formula; symmetry; case; functional; remark; Sn 3d BE shift referenced to the tin-on-hafnium defect with charge 0 [eV]; initial-state Sn 3d binding-energy shift with respect to the Sn_Hf defect with charge 0 [eV]; final-state contribution to the Sn 3d core-level shift relative to Sn on the Hf site in charge state 0 [eV]
monoclinic hafnium(IV) oxide; #14; W_Hf-Sn_Hf, charge +2, atom: Sn with 6 O at 2.01 to 2.16 Å, part of the defect; r2SCAN ΔSCF; such values missed their lab check, which had only other elements; 0.35; 0.34; 0.01